Computed values

At the rev-vdW-DF2 level, Ni in place of one Rh atom in the top plane of the Rh(110) surface shows a vertical position of Ni above the clean surface's outermost atoms of -0.11 Å, an off-centre displacement of the nickel atom of 0.11 Å, a shortest Ni–Rh distance of 2.49 Å, a Bader charge of the nickel atom of 0.13 e and a maximum host-atom displacement of 0.02 Å.
At the optB86b-vdW on r2SCAN geometries level, Au migration by the vacancy mechanism in CoSi2 [Fm-3m] (on Si's site, paired with a vacancy of Si) (remark: not checked against measurements; the host rearranges differently round the pair and the lone vacancy) shows a binding energy of the solute–vacancy pair (positive values mean binding) of 0.78 eV.
At the transition-state theory on r2SCAN+rVV10 level, the reaction [C2H5O]* + Ru(dmbd)(CO)3 → [C2H5O]Ru(dmbd)(CO)2* + CO (Ru(dmbd)(CO)3 = tricarbonyl(2,3-dimethylbutadiene)ruthenium) at a full inhibitor layer of ethanol (bound by EtOH → C2H5O* + ½ H2; 6.7 per nm²) on bare TiN(100) (1.78 nm² cell, gas at 10 Pa) (remark: not checked against measurements; from a constrained structure, not a true saddle; the final products' energy is unknown; with estimated vibrations) shows a common logarithm of the net per-site reaction rate in s⁻¹ at 150 °C, competition from other reactions ignored of -61.8, a common logarithm of the net per-site reaction rate in s⁻¹ at 250 °C, competition from other reactions ignored of -50.7 and a common logarithm of the net per-site reaction rate in s⁻¹ at 350 °C, competition from other reactions ignored of -43.1.
At the HSE06 at r2SCAN's lattice level, C on Si's site next to In on Si's site in diamond cubic Si [Fd-3m] (charge -1, C3v symmetry) shows a ⟨d(C–Si)⟩ (defect C, 3 neighbors, 64-site cell, 1 k-point) of 1.954 Å.
At the r2SCAN ΔSCF on r2SCAN+rVV10 geometries level, a C atom (in C12H15Hf; bonded to 3 H and C; one of 2 alike) of the adsorbed product of the step O-Hf(MeCp)2(OMe)* → O-HfH(MeCp)2* + H2C=O (earlier: Hf(MeCp)2Me(OMe) binds at O-H and loses Me as CH4) on α-cristobalite SiO<sub>2</sub>(101) slab with single (Q3) silanols at a coverage of 4.9 nm⁻² (θ = 0.61 nm⁻²) (remark: not checked against measurements; the product may have lower forms) shows a core-level C 1s binding-energy shift (relative to C bonded to 3 H and C in gaseous Hf(MeCp)2Me(OMe)) of 0.17 eV, an initial-state part of the C 1s shift (relative to C bonded to 3 H and C in gaseous Hf(MeCp)2Me(OMe)) of 0.65 eV and a final-state (screening) part of the C 1s shift (relative to C bonded to 3 H and C in gaseous Hf(MeCp)2Me(OMe)) of -0.48 eV.
According to RPBE, Sc<sub>Ta</sub> in WC-type tantalum mononitride (remark: not checked against measurements) has a minimum principal component of the elastic dipole tensor (positive = expansive) of 0.0 eV, an intermediate eigenvalue of the elastic dipole tensor (positive for lattice expansion) of 3.8 eV and a largest eigenvalue of the defect force-dipole tensor (positive when the defect expands the lattice) of 3.8 eV.
According to r²SCAN, an O atom (neighbours Zn at 1.93 Å (which has 4 O), Zn at 1.96 Å (4 O), In at 2.12 Å (5 O); 2.46 Å from the defect) at interstitial H (charge -1; as H on metal; nearest metals Zn at 1.6 Å, Zn at 1.7 Å, Zn at 2.7 Å, Zn at 2.8 Å and In at 2.8 Å) in amorphous In-Zn oxide (In:Zn = 1:5) (remark: such values missed their lab check; a learned potential made the glass; usually not the lowest form at this charge) has a C_Q(¹⁷O) of 2.32 MHz and an electric field gradient asymmetry parameter of 0.83.
At the PBE0-D3(BJ) level, the gas-phase reaction Al(CH2CHCH2)(CH3)2 → Al(CH3) + CH3CH2CHCH2 shows an imaginary frequency of the transition state (magnitude) of 654 cm^-1, a shortest Al-C distance in the transition state (breaking bond) of 2.170 Å, a longest Al-C distance in the transition state (breaking bond) of 2.303 Å and a TS distance of the nascent C–C bond of 1.93 Å.
At the PBEsol ΔSCF on HSE06 geometries level, a Si atom (bonded to 1 H at 1.46 Å, 1 O at 1.66 Å and 2 Si at 2.37 to 2.38 Å; bonded to the added H; 2.6 Å into the Si from the interface) at a regular Si-Si bond with added H and NH2 (charge 0; 0.4 Å into the Si from the interface) in a stack of SiO2 on Si(001) (model 2) (remark: atoms' shifts narrowly missed their lab check; one small model of the interface; the frozen core made Si's shifts 12% too large in test molecules) shows an E<sub>B</sub>(Si 2p, with defect) − E<sub>B</sub>(Si 2p, same atom without defect) of -0.06 eV, an initial-state component of the Si 2p CLS vs. the same atom in the defect-free cell of -0.35 eV and a screening part of the defect-induced Si 2p core-level shift (same atom, with vs. without the defect) of 0.29 eV.
At the GGA-PBEsol level, ZrO<sub>2</sub> + 18.8 at.% Sn (cation basis), orthorhombic Pbca, antipolar (zero external stress, random alloy modelled by one Zr<sub>26</sub>Sn<sub>6</sub>O<sub>64</sub> SQS) (remark: not checked against measurements) shows a shortest axis of the pseudocubic unit cell of 5.022 Å, an intermediate edge length of the pseudocubic cell of 5.072 Å and a long-axis lattice parameter of the pseudocubic cell of 5.240 Å.
At the LAK level, delta-AuSn (remark: not checked against measurements) shows a resistivity–mean free path product for transport along a, constant-λ approximation of 10.8 ×10⁻¹⁶ Ω m², a ρ₀λ product along c (constant mean free path approximation) of 12.1 ×10⁻¹⁶ Ω m² and a direction-averaged ρ₀λ product (constant mean free path approximation) of 11.2 ×10⁻¹⁶ Ω m².
At the harmonic transition-state theory on optB88-vdW//rev-vdW-DF2 level, the decomposition of surface-bound BH<sub>3</sub> to surface-bound BH<sub>2</sub> and H on Mo(110) with 1.7 coadsorbed (CH<sub>3</sub>)<sub>3</sub>CN per nm² (supercell area of 1.75 nm²) (remark: the same calculation in rev-vdW-DF2 missed its lab check on clean surfaces' barriers) shows a log10 k<sub>fwd</sub> (s⁻¹) at 200 °C of 10.5, a log10 k<sub>fwd</sub> (s⁻¹) at 300 °C of 11.1, a log10 k<sub>fwd</sub> (s⁻¹) at 400 °C of 11.5 and a log10 k<sub>b</sub> (s⁻¹ per site, unit coverages) at 300 °C of 7.6.
At the LAK ΔSCF on r2SCAN geometries level, an O atom (bonded to 1 Al at 1.90 Å, 1 Ti at 1.92 Å and 1 Hf at 2.09 Å; bonded to the added Al; 1.5 Å into the amorphous HfO2 from the electrode's outer plane) at Al on N's site (0.7 Å outside the electrode's outer plane) in a stack of amorphous HfO2 between TiN(001) electrodes with 5.2 more O per nm² (remark: atoms' shifts narrowly missed their lab check; one small model of the interface; the stack has a lower, rebuilt form; includes a wider rearrangement of the stack; atoms move off their sites) shows an E<sub>B</sub>(O 1s, with defect) − E<sub>B</sub>(O 1s, same atom without defect) of 0.50 eV.
At the r²SCAN level, an O atom (neighbours Zn at 1.89 Å (which has 3 O), Zn at 1.99 Å (4 O), In at 2.22 Å (4 O), In at 2.35 Å (6 O); 2.11 Å from the defect) at an O vacancy holding one H (charge 0; as H on metal; the missing O was bonded to 2 In and 2 Zn; nearest metals In at 1.9 Å, In at 2.2 Å, Zn at 2.3 Å, Zn at 2.5 Å and In at 3.5 Å) in amorphous In-Ga-Zn oxide (In:Ga:Zn = 1:1:4) (remark: not checked against measurements; a learned potential made the glass; it may ionize in a larger cell; this form is never the stable one in HSE06) shows an oxygen-17 isotropic hyperfine coupling (HFC) of -40.7 MHz, a ¹⁷O hyperfine tensor eigenvalue closest to zero of -28.7 MHz, an intermediate-magnitude principal value of the ¹⁷O hyperfine tensor of -28.8 MHz and a ¹⁷O hyperfine tensor eigenvalue of greatest magnitude of -64.6 MHz.
According to r²SCAN, substitutional N on the O site in amorphous In-Zn-O (In:Zn = 1:2) (at an O site with original Zn–O bond lengths of 1.86, 1.90 and 1.90 Å) (remark: a learned potential made the glass; not checked against measurements, and a related check on crystals missed; a single hole may be bound too weakly; one site in one model) has an effective Hubbard correlation energy U of the defect of 0.37 eV.
According to ωB97M-V/SMD//B3LYP-D4 with 12 explicit outer waters, [Sb(C<sub>6</sub>H<sub>4</sub>O<sub>2</sub>)(OH)(H<sub>2</sub>O)](aq) (seesaw, singlet, ligand bound by 2 phenolic O; ligand, in any protonation state: catecholate) has a total intrinsic atomic orbital (IAO) charge on the outer waters of -0.08 e.
At the a collision-limit estimate on CCSD(T)//PBE0-D3(BJ) level, the gas-phase reaction MoBr → Mo + Br (remark: not checked against measurements) shows a log10 of an upper bound on the high-pressure rate constant in s⁻¹ at 200 °C of -19.9, a log10 of an upper bound on the high-pressure rate constant in s⁻¹ at 300 °C of -14.0 and a log10 of an upper bound on the high-pressure rate constant in s⁻¹ at 400 °C of -9.8.
According to r2SCAN+rVV10, polar Pca2₁ HfO<sub>2</sub> with cation-site V and anion-site N fractions of 3.12% and 1.56% respectively (zero external stress, random alloy modelled by one Hf<sub>31</sub>VO<sub>63</sub>N SQS) has a mean atomic charge of V from Bader analysis of 2.19 e, a mean atomic charge of Hf from Bader analysis of 2.73 e, a mean atomic charge of O from Bader analysis of -1.36 e and a mean atomic charge of N from Bader analysis of -1.18 e.
At the RPBE level, Al_3 on clean NiAl(110) (most stable structure located, not reacted with the substrate) (remark: the same calculation in r2SCAN+rVV10 missed its lab check) shows an energy gain per atom on clustering of isolated adatoms (positive if clustering is favourable) of 0.24 eV, a detachment energy of one atom to an isolated adatom of 0.37 eV, an E<sub>form</sub> per atom (vs. bulk metal) of 0.13 eV and a mean adsorption energy per atom relative to free atoms (positive = exothermic) of 3.03 eV.
At the rev-vdW-DF2//r2SCAN+rVV10 level, the reaction RuO4 → RuO3* + O* on disordered RuO2 layer on Ru(0001), with 3.8 OH per nm² (a model of ruthenium's native oxide) (1.57 nm² cell) (remark: r2SCAN+rVV10 missed its lab check on barriers; its electronic state is in doubt; one patch of a glass that a learned potential made) shows a ΔE<sub>TS</sub> (vs. separated reactants) of -0.94 eV.
At the LAK on r2SCAN geometries level, a Zn atom (neighbours O at 1.92, 1.96, 2.03 and 2.49 Å; nearest metal Ga at 2.82 Å; 1.78 Å from the defect) at an O vacancy (charge +1; the missing O was bonded to 1 In, 1 Ga and 2 Zn; nearest metals Ga at 1.6 Å, Zn at 1.8 Å, In at 2.6 Å, Zn at 2.8 Å and Ga at 3.4 Å) in amorphous In-Ga-Zn oxide (In:Ga:Zn = 1:3:2) (remark: not checked against measurements; a learned potential made the glass; the isotropic part lacks core polarization; this form is never the stable one in HSE06) shows an isotropic value of the ⁶⁷Zn hyperfine A tensor of 70.1 MHz, a principal ⁶⁷Zn hyperfine coupling constant of smallest magnitude of 63.9 MHz, a principal ⁶⁷Zn hyperfine coupling constant of intermediate magnitude of 65.6 MHz and a zinc-67 principal hyperfine parameter A of largest magnitude of 80.9 MHz.
At the r2SCAN-D4//ωB97X-D3(BJ) level, the gas-phase dissociative ionization e⁻ + Ru(CO)3(tBu-dad) → Ru(CO)2(tBu-dad)⁺ + CO + 2 e⁻ (tBu-dad: 1,4-di-tert-butyl-1,4-diazabutadiene) (remark: not checked against measurements) shows a 0 K thermochemical threshold energy of 7.75 eV.
At the PBEsol (partly with r2SCAN force constants) + T-matrix and Boltzmann transport level, S on C's site in 4H-SiC [P63mc] (4H polytype, hexagonal (h) C site, neutral, 1e20 defects/cm³, averaged over directions) (remark: the same calculation in r2SCAN missed its lab check; from a small supercell, whose images affect the defect strongly) shows a κ<sub>ph</sub> at 300 K for a 20 nm phonon-boundary scattering length of 23.9 W m-1 K-1, a κ<sub>ph</sub> at 300 K for a 100 nm phonon-boundary scattering length of 50.7 W m-1 K-1 and a κ<sub>ph</sub> at 300 K for a 1000 nm phonon-boundary scattering length of 102 W m-1 K-1.
According to DLPNO-CCSD(T)/CBS//B3LYP-D4 plus ωB97M-V/SMD solvation with no outer waters, aqueous F⁻ association ([Sn(H<sub>2</sub>O)<sub>5</sub>]²⁺ + F⁻ = [SnF(H<sub>2</sub>O)<sub>3</sub>]⁺ + 2 H<sub>2</sub>O) (remark: the same calculation in ωB97M-V/SMD missed its lab check; the method's mean absolute error on like measurements is 9.5 log units) has a log10 of the association constant at 25 °C of 25.2.
According to CCSD(T)//ωB97X-D3(BJ), dissociative electron attachment to gas-phase SnH<sub>2</sub>(NH<sub>2</sub>)<sub>2</sub> yielding H⁻ and SnH(NH<sub>2</sub>)<sub>2</sub> (remark: not checked against measurements) has a 0 K thermochemical threshold energy of 2.36 eV.
According to CCSD(T)//ωB97X-D3(BJ), the gas-phase dissociation RhMe(CO)3 → RhMe(CO)2 + CO (remark: not checked against measurements) has a D_0 of 1.49 eV.
According to harmonic transition-state theory on r2SCAN+rVV10//rev-vdW-DF2, the H-transfer step from adsorbed BH<sub>2</sub> to the Ru(10-15) surface, BH<sub>2</sub>* → BH* + H* (remark: the same calculation in rev-vdW-DF2 missed its lab check on barriers) has a log10 k<sub>fwd</sub> (s⁻¹) at 200 °C of 11.9, a log10 k<sub>fwd</sub> (s⁻¹) at 300 °C of 12.1, a log10 k<sub>fwd</sub> (s⁻¹) at 400 °C of 12.3 and a log10 k<sub>b</sub> (s⁻¹ per site, unit coverages) at 300 °C of 9.2.
According to ωB97X-D3(BJ), gaseous LaCl3(AsH3) (name: (arsine)trichlorolanthanum) has a La–Cl interatomic distance (central atom to ligand) of 2.613 Å, a d(La–As) of 3.047 Å, a smallest ∠(As–La–Cl) of 82 °, a widest As–La–Cl angle of 87 °, a smallest ∠(Cl–La–Cl) of 118 ° and a maximum Cl–La–Cl valence angle of 120 °.
According to HISS, O vacancy with added H near the amorphous HfO<sub>2</sub>/amorphous InGaZn<sub>4</sub>O<sub>7</sub> interface (at a depth of 2.7 Å in amorphous InGaZn<sub>4</sub>O<sub>7</sub> from interface 1) (remark: one site in one model; includes a wider rearrangement of the stack; a lower structure may be missing; the passivant doesn't stay bonded at the defect; not checked against measurements) has a ΔE<sub>pass</sub> relative to H<sub>2</sub> molecules, E<sub>F</sub> at mid-gap of a-InGaZn<sub>4</sub>O<sub>7</sub> (negative = exothermic) of -1.73 eV.
At the rev-vdW-DF2//r2SCAN+rVV10 level, the removal of one surface atom as WF4(g) on tungsten (110) surface, bare before adsorption, with 28.3 × 10¹⁴ F atoms/cm² adsorbed (0.85 nm² supercell) (remark: not checked against measurements; a rebuilt layer, which a real surface needn't reach; an upper bound) shows an energy of removal at the most favourable site found, using surface ligands where any are needed of 3.57 eV.
According to r2SCAN-D4//ωB97X-D3(BJ), the gas-phase dissociative ionization e⁻ + Ga(OMe) → Ga + OCH3⁺ (rearranged) + 2 e⁻ (remark: not checked against measurements) has a 0 K thermochemical threshold energy of 11.39 eV.
According to r2SCAN with semicore states, an O atom (bonded to 1 In and 2 Ga at 1.81 to 2.12 Å) (the higher in coupling of 2 such) in a-InGaO (In:Ga = 1:1) (no defects, quench #4) (remark: such values missed their lab check; a learned potential made the glass) has a C_Q(¹⁷O) of 6.49 MHz.